First-principles data

r²SCAN+rVV10 gives Pd_Ge (next to 3 Co and 6 Ti) in CoTiGe [#157] (substitution level 1/9) (remark: doubtful) an energy of substitution of 1.26 eV.